{"compound": "amorphous SiO2 with 4.1 Si-CH3 per nm²", "system": "etch step (*O)2Si(CH3)2 + HF(g) + NH3(g) → (*O)SiF(CH3)2 + *OH + NH3(g) (HF breaking the Si-O back bond, with NH3 as the proton's relay), at the Si that starts bonded to O at 1.64, O at 1.65, C at 1.84 and C at 1.85 Å, whose 1.64 Å bond breaks, 1.45 nm² cell", "method": "r2SCAN+rVV10", "remark": "may include the release of crowding strain; one patch of a glass that a learned potential made; one site of one small amorphous model", "calculated gap of the thin slab with its surface states (after the step, with any gaseous product gone) [eV]": 6.43}
{"compound": "β-Si3N4(10-10) with 4.5 NH2 and 4.5 NH per nm²", "system": "etch step (*N)3Si(NH2) + HF(g) → (*N)3SiF + NH3(g) (HF replacing NH2), 1.32 nm² cell", "method": "r2SCAN+rVV10", "calculated gap of the thin slab with its surface states (before the step) [eV]": 4.13, "calculated gap of the thin slab with its surface states (after the step, with any gaseous product gone) [eV]": 4.24}
{"compound": "silicon (110) passivated with hydrogen except at the sites involved", "system": "reaction Si2Cl6(g) → SiCl3* + SiCl3* (dissociative adsorption) at two bonded surface atoms (bare Si and bare Si), simulation box cross-sectional area: 1.25 nm2", "method": "HSE06-D3(BJ)//r2SCAN+rVV10", "remark": "its k-points omit Γ, so the gap may be too wide", "calculated gap of the thin slab with its surface states (before the step) [eV]": 1.40, "highest occupied level of the slab (before the step, relative to vacuum) [eV]": -5.36, "lowest unoccupied level of the slab (before the step, relative to vacuum) [eV]": -3.96, "calculated gap of the thin slab with its surface states (after the step, with any gaseous product gone) [eV]": 2.47, "highest occupied level of the slab (after the step, with any gaseous product gone, relative to vacuum) [eV]": -6.07, "lowest unoccupied level of the slab (after the step, with any gaseous product gone, relative to vacuum) [eV]": -3.60}
{"compound": "hydrogen-terminated germanium (111) with one Ge-H bond per top-layer atom", "system": "etch step (*Ge)3GeH + HF(g) → (*Ge)2GeHF + *GeH (HF breaking the Ge-Ge back bond), simulation box with 1.25 nm² in-plane area", "method": "HSE06-D3(BJ)//r2SCAN+rVV10", "remark": "its k-points omit Γ, so the gap may be too wide", "calculated gap of the thin slab with its surface states (before the step) [eV]": 1.82, "highest occupied level of the slab (before the step, relative to vacuum) [eV]": -4.86, "lowest unoccupied level of the slab (before the step, relative to vacuum) [eV]": -3.04, "calculated gap of the thin slab with its surface states (at the transition state) [eV]": 1.80, "calculated gap of the thin slab with its surface states (with the products adsorbed) [eV]": 1.81}